SrZrPd$_2$ (No. 123), -1% biaxial strain in the (001) plane | MN12-SX | DOS within ~0.2 eV of E$_F$ 0.523 states/eV per atom | mean Fermi speed 5.072 10⁵ m/s